First-principles data

Crystal & Symmetry & Case & Functional & Mean distance to the closest neighbouring atom [angstrom] & Smallest first-neighbour distance of germanium [angstrom] & Longest Ge–neighbour distance in the first coordination sphere [angstrom] \\
\hline
Ni$_{2}$GeSi & Pmn2$_{1}$ & +2% equibiaxial strain in (001), other strain components zero & DFT (PBEsol) & 2.318 & 2.362 & 2.814 \\